Computed values

At the r2SCAN+rVV10 level, PH3 on fluorinated rutile GeO2(110) (5.6 terminal F and 5.6 bridging F per nm²) (molecular adsorption, coverage 0.93 nm⁻²) shows a closest nonbonded contact between adsorbate P and surface F of 3.18 Å and a largest-magnitude change in P-H bond length on adsorption (signed) of -0.005 Å.